First-principles data

[AM05] Cu2MnTiS4 (Fmm2), in the unit cell of Cu2MnZrS4: net magnetization = 0.0 μB per atom
[WC] Mo3CrAl2C2 (P3m1), shear strain of +6.75% between the [1-100] and [11-20] directions: density of states within about 0.2 eV of the Fermi energy = 0.708 states/eV per atom
[DFT-LDA] K2LiScBr6 (P4/mbm): formation enthalpy = -2.0 eV per atom
[optPBE-vdW] In3Au2Co2Sb3 (P3m1): density of states within about 0.2 eV of the Fermi energy = 0.636 states/eV per atom